Compound & Symmetry & System & Theory & Remark & Result \\
\hline
amorphous multicomponent oxide with In, Ga and Zn cations in a mole ratio of 2:1:1 & - & In atom (bonded to 5 O; to 6 O without the defect; 3.91 Å from the defect) at an O vacancy holding one H (charge +1; as H on metal; the missing O was bonded to 2 Ga and 1 Zn; nearest metals Ga at 1.9 Å, Zn at 1.9 Å, Ga at 2.4 Å, Ga at 2.4 Å and Ga at 3.4 Å) & HSE06 on r2SCAN geometries & such values missed their lab check, which had only other elements; a learned potential made the glass & ¹¹⁵In NQCC (C_Q) 310 MHz \\
1H-NbS$_2$ monolayer, free-standing, with one top-side S point vacancy and one W atom & - & - & RPBE on rev-vdW-DF2 geometries & the same calculation in r2SCAN+rVV10 missed its lab check; a lower state that displaces an atom of the sheet isn't counted & binding energy at the most stable site, relative to the free atom (positive = bound) 5.38 eV; ΔE at the most stable site, relative to an adatom on the defect-free sheet 0.89 eV \\
amorphous Al2O3 with 7.2 F per nm² & - & C atom (bonded to 3 H and Ga; one of 2 alike) of intact adsorbed GaMe3, coverage 0.90 per nm² & r2SCAN on r2SCAN+rVV10 geometries & one small patch, and a learned potential made the glass; the surface is metastable, as it has a lower form; at best metastable, as a reacted form is lower; a bond of the surface opens & Bader charge on C in the ground state -0.40 e; Bader charge of C with the core hole (hole charge included) -1.24 e; change in adsorbate Bader electron population from the ground state to the core-hole state (overestimates electron transfer) 0.10; range (max − min) of C 1s shifts over like atoms in the initial-state approximation 0.26 eV \\
gas-phase ion-pair formation e⁻ + GeCp(OH) → GeCp⁺ + OH⁻ + e⁻ & - & - & ωB97M-V//ωB97X-D3(BJ) & not checked against measurements & thermochemical threshold at 0 K 7.59 eV \\
near-interface oxygen vacancy in a-SiO$_2$/a-InGaZnO$_4$, structural model 2 & - & 1.8 Å into the amorphous SiO2 from interface 1, total charge 0, reaction: Si-Si + H2 → Si-H + H-Si & HSE06 + transition-state theory with a kT/h prefactor & one path at one site in one model; may include a change elsewhere in the stack; not checked against measurements & common logarithm of the forward rate coefficient in s⁻¹, with zero-point correction, at 125 °C -7.6; common logarithm of the forward rate coefficient in s⁻¹, with zero-point correction, at 400 °C 1.0; log10 of the ZPE-corrected reverse rate constant in s⁻¹ at 125 °C -28.8; log10 of the ZPE-corrected reverse rate constant in s⁻¹ at 400 °C -11.6 \\
pristine W(110) & - & tetrakis(dimethylamido)molybdenum adsorbed on a full inhibitor layer of bis(dimethylamino)dimethylsilane (bound by SiMe2(NMe2)2 → SiC4H12N* + C2H6N*; 1.3 per nm²), 1.48 nm² supercell, gas pressure 10 Pa & transition-state theory on rev-vdW-DF2//r2SCAN+rVV10 & not checked against measurements; with estimated vibrations & log10 of the equilibrium site occupancy (fraction of sites) by the intact molecule at 250 °C, neglecting reactions -10.1 \\
4H-carborundum & - & copper on the silicon site (Cu$_{Si}$), substitutional site 2b, coordination number 4 with C ligands, mean bond length at the site 1.89 Å & r2SCAN with HSE06 band edges & such peaks were too low in GaN; this method missed its lab check on levels & peak photon energy emitted if electron capture by the 0 charge state is radiative 1.38 eV \\
a-InGaZnO$_4$ & - & O atom (bonded to 1 In, 1 Ga and 1 Zn; 3.30 Å from the defect) at interstitial H (charge -1; as H on metal; nearest metals Zn at 1.7 Å, Zn at 1.7 Å, Zn at 2.6 Å, Zn at 2.8 Å and Zn at 3.3 Å) & DFT-r2SCAN & not checked against measurements; a learned potential made the glass; usually not the lowest form at this charge; includes a lasting rearrangement of the glass; without the cell's charged background, about 0.2 eV higher per unit of positive charge; with the core hole its sign may differ & initial-state O 1s core-level shift (CLS) from the mean O binding energy in the defect-free film -0.31 eV; initial-state chemical shift of the O 1s XPS binding energy from the same atom's defect-free value 0.14 eV \\
surface step AlCl* + H* → Al* + HCl* on the Al/Sc-terminated Al$_3$Sc(111) surface & - & - & harmonic transition-state theory on rev-vdW-DF2 & this method missed its lab check on barriers; only an estimate, as no saddle converged & log₁₀(k$_1$/s⁻¹), forward step, per site with θ = 1 for each adsorbed reactant, T = 200 °C -4.4; log₁₀(k$_1$/s⁻¹), forward step, per site with θ = 1 for each adsorbed reactant, T = 300 °C -1.2; log₁₀(k$_1$/s⁻¹), forward step, per site with θ = 1 for each adsorbed reactant, T = 400 °C 1.1; log10 k$_b$ (s⁻¹ per site, unit coverages) at 300 °C 12.7 \\
gaseous BCpCl2⁺ & - & doublet, cation of: dichloro(cyclopentadienyl)borane & ωB97X-D3(BJ) & - & charge on the B atom from Hirshfeld population analysis (HPA) 0.19 e; charge on the Cp moiety from Hirshfeld population analysis 0.78 e; q$_{Hirshfeld}$ per Cl atom 0.01 e; Hirshfeld atomic spin population of boron 0.01; Hirshfeld spin population on the Cp ligand 0.98; Hirshfeld spin on each Cl 0.01 \\
isolated neutral Cs–Ta atom pair & - & vs. E$_{cm}$, classical scattering on the repulsive part of V(r), lowest state found & scalar-relativistic LDA & not checked against measurements & diffusion cross section at 100 eV 5.86 Å²; diffusion cross section at 300 eV 3.76 Å²; diffusion cross section at 1000 eV 2.14 Å²; diffusion cross section at 3000 eV 1.20 Å² \\
alpha-SnO & P4/nmm & Bi on Sn's site & HSE06 + a hydrogenic model with r2SCAN's band mass & an unsure finite-size correction; spin-orbit coupling matters here, and is left out; this method missed its lab check & ε(+/0) − E$_v$ 0.33 eV; E$_c$ − ε(+/0) 0.01 eV \\
OH⁻-mediated Si–Ge bond scission in the SiGe model cluster SiH$_2$(OH)-Ge(SiH$_3$)$_3$ in water & - & microsolvated by 3 additional H2O, c(etchant) = 1 mol/L, direct path without an adduct & ωB97M-V/SMD//B3LYP-D4 & this method missed its lab check; ωB97M-V's barriers for Ge and SiGe are far above those from measured etch rates & Gibbs free energy barrier at 25 °C (largest rise from the reactants or any preceding minimum) 61.4 kJ/mol; log10 k (Eyring, per bond, k in s⁻¹, 25 °C, 1 M etchant) 2.0; log10 k$_{Eyring}$ (second order, per bond, k in L mol⁻¹ s⁻¹, dilute limit, 25 °C) 4.8 \\
cadmium(II) telluride & F-43m & (111) ISF, ε$_{xx}$ = ε$_{yy}$ = −2%, with x and y in the plane & PBEsol on r2SCAN geometries & not checked against measurements & fault energy per unit area 9.0 mJ/m² \\
Si0.5Ge0.5(100)-(2×1), with one Cl on each dimer atom & - & reaction Cl* + SiHCl3 → H* + SiCl4, 1.22 nm² cell & HSE06-D3(BJ)//r2SCAN+rVV10 & r2SCAN+rVV10 missed its lab check on barriers; one random arrangement of the alloy & E$_{TS}$ − E$_{IS}$, with the adsorbed state as initial state (IS) 1.75 eV; ΔE‡ relative to the separated reactants 1.39 eV \\
the gas-phase dissociative ionization e⁻ + SiF2(NHMe) → SiF2 + NHMe⁺ (rearranged) + 2 e⁻ & - & - & B2GP-PLYP-D3(BJ)//ωB97X-D3(BJ) & not checked against measurements & thermochemical threshold at 0 K 8.28 eV \\
InN(0001) surface with hydrogen adatoms & - & reaction Mg(C5H5)2(g) + H* → MgC5H5* + C5H6(g) (exchange with a surface group; the molecule's C atom bonds to the surface group's H atom, and the rest of the molecule stays on the surface) at a surface In atom, H on 3 of every 4 surface atoms, 1.30 nm² slab cell & r2SCAN+rVV10 & not checked against measurements & reaction barrier starting from an intermediate, E$_{act}$ 1.27 eV; ΔE$_{TS}$ with reactants at infinite separation as reference 0.09 eV; reverse activation barrier with an intermediate as starting state 0.79 eV; max(E$_j$ − E$_i$) over all states i and later states j of the reaction path, including the desorbed state 1.27 eV \\
clean gold (111) surface & - & ordered monolayer of the alkyne C10H18 (R-C≡CH → RCC* + ½ H2, R = octyl), 4.58 molecules/nm², 1 per cell & optB88-vdW on rev-vdW-DF2 geometries & not checked against measurements; without the herringbone reconstruction & per-molecule reaction energy ΔE$_r$ (from the uncoated surface and gaseous reactant, ΔE$_r$ < 0 favorable) -0.62 eV \\
Pca21-phase HfO$_2$ with silicon on 3.12% of its cation sites and charge-uncompensated vacancies on 1.56% of its O sites & - & no applied stress, random alloy modelled by one Hf$_{31}$SiO$_{63}$ SQS, single-domain, axis convention: 1 the longest axis, 3 parallel to P on the fluorite-referenced branch & DFT-r2SCAN & not checked against measurements & stress-form piezoelectric constant (e33) -1.39 C/m2; stress-form piezoelectric constant (e31) -1.72 C/m2; stress-form piezoelectric constant (e32) -1.18 C/m2; stress-form piezoelectric constant (e15) -0.33 C/m2; stress-form piezoelectric constant (e24) 0.90 C/m2 \\
Al$_2$SiO$_5$ (amorphous) & - & one He atom & transition-state theory on rev-vdW-DF2 on r2SCAN+rVV10 geometries & not checked against measurements; a learned potential made the glass; uncertain by an order of magnitude or more; a real film may be far more permeable & decadic logarithm of the gas permeability coefficient in mol/(m s Pa), low-concentration limit, 25 °C, median of 5 model cells -30.9; decadic logarithm of the gas permeability coefficient in mol/(m s Pa), low-concentration limit, 200 °C, median of 5 model cells -24.4; decadic logarithm of the gas permeability coefficient in mol/(m s Pa), low-concentration limit, 400 °C, median of 5 model cells -21.1; decadic logarithm of the gas permeability coefficient in mol/(m s Pa), low-concentration limit, 900 °C, median of 5 model cells -17.8 \\
the aqueous oxidation of the Si-H bond of SiH(GeH3)F-H (a cluster model of SiGe) by H2O2 & - & 3 further explicit waters, etchant at 1 mol/L, multistep oxidation & DLPNO-CCSD(T)/CBS//B3LYP-D4 plus ωB97M-V/SMD solvation & this method missed its lab check; the change with temperature is unreliable & log10 k (Eyring, per bond, k in s⁻¹, 80 °C, 1 M etchant) -4.6 \\
an O vacancy near the interface of amorphous Al2O3 on amorphous InGaZnO4 & - & 6.4 Å into the amorphous InGaZnO4 from interface 1, total charge +1, reaction: H in the O vacancy → the vacancy + H on a nearby anion & HISS & one path at one site in one model; an end point may not be fully relaxed; may include a change elsewhere in the stack; the path dips below its start; not checked against measurements & forward energy barrier 1.22 eV \\
wz-GaN with a cation-site Lu concentration of 33.3% & - & (0001) film, equibiaxial strain 0%, one SQS realization, cell contents Ga$_{32}$Lu$_{16}$N$_{48}$ & r2SCAN+rVV10 & - & density (ρ) 7.680 g/cm3; effective polar optical phonon frequency in the plane normal to c 511 cm^-1; effective polar phonon frequency along c 441 cm^-1 \\
NbNiP & Pnma & r2SCAN structure, axes b < a < c & r2SCAN+SOC + Boltzmann transport with a constant mean free path & not checked against measurements & [ρ(B) − ρ(0)]/ρ(0) (orbital, B ⊥ J, mean of three axes, Bλ = 100 T nm) 7.3 %; [ρ(B) − ρ(0)]/ρ(0) (orbital, B ⊥ J, mean of three axes, Bλ = 1000 T nm) 190 %; orbital magnetoresistance with field parallel to current (average of three axes, B times mean free path = 100 T nm) 3.3 %; orbital magnetoresistance with field parallel to current (average of three axes, B times mean free path = 1000 T nm) 34 % \\
unsupported (-111) nanosheet comprising 5 cationic layers of m-Hf$_{0.5}$Zr$_{0.5}$O$_2$ (P21/c) & - & 6 H$_2$O adsorbed on each side of the slab per 44 Å² cell, alternating Hf and Zr cation planes & LDA on r2SCAN+rVV10 geometries & not checked against measurements; some molecules are loosely bound and turn easily; sensitive to the arrangement of H & absolute vacuum-level difference between the two surfaces 0.04 eV \\
gas-phase dissociation SnMe(OMe)3 → SnMe(OMe)2 + OCH3 & - & - & PBE0-D3(BJ)//ωB97X-D3(BJ) & not checked against measurements & BDE at 0 K 3.05 eV \\
dissociative electron attachment to gas-phase CHF$_2$O yielding COF$_2$⁻ + H & - & parent molecule: difluoromethoxy radical & CCSD(T)//ωB97X-D3(BJ) & not checked against measurements & thermochemical threshold at 0 K 0.17 eV \\
GaAs (space group F-43m) doped with 6.9×10²⁰ cm⁻³ Zn occupying 3.12% of the Ga sublattice & - & periodic dopants in charge state q = 0, undoped lattice parameters from r2SCAN, w/o SOC & HSE06 on r2SCAN geometries & not checked against measurements & E$_F$ depth below E$_V$ (undoped host in the RBA, same hole density p) 0.228 eV; DOS at the Fermi level in the rigid-band approximation (undoped host, same hole density) 4.7e+21 per eV per cm³ \\
initially bare rutile TiO2(110), after replacing 7.8 O per nm² by 2 Cl each & - & removal of one surface atom as TiCl4(g), 1.15 nm² cell & r2SCAN+rVV10 & not checked against measurements; a rebuilt layer, which a real surface needn't reach; an upper bound; sensitive to the slab's thickness & energy required for removal at the least strongly held site found, any ligands being taken from the surface 0.27 eV \\
silanol-terminated SiO$_2$ (α-cristobalite, (101) face) with 4.9 single ≡Si–OH sites per nm² & - & C atom (in C12H29HfO4; bonded to 3 H and C; one of 8 alike) of reacted Hf(OiPr)4 (turned into C12H29HfO4 (with H from the slab, on O)), adsorbate coverage of 0.61 per nm² & PBEsol ΔSCF on r2SCAN+rVV10 geometries & its lab check passed, but had no case like this; other products may be lower & C 1s core ionization energy (relative to the vacuum level of the surface with no adsorbate, calibrated using one experimental peak) 289.87 eV \\
a single Ta adatom on bare AlN(10-10) & - & - & transition-state theory on HSE06//r2SCAN+rVV10 with r2SCAN+rVV10's prefactor & the same calculation in r2SCAN+rVV10 missed its lab check on barriers; assumes that the spin changes freely along the path & jump rate per path in the next-easiest direction after the easiest at 25 °C 1.6e-38 s⁻¹; jump rate per path in the next-easiest direction after the easiest at 100 °C 2.9e-28 s⁻¹; jump rate per path in the next-easiest direction after the easiest at 250 °C 1.3e-16 s⁻¹; jump rate per path in the next-easiest direction after the easiest at 400 °C 4e-10 s⁻¹ \\
amorphous Mo$_{80}$N$_{20}$ (a-Mo$_{80}$N$_{20}$) & - & melt-and-quench method & LDA on PBEsol geometries & a learned potential made the glass & electronic DOS N(ε$_F$) per atom 0.71 states/(eV atom) \\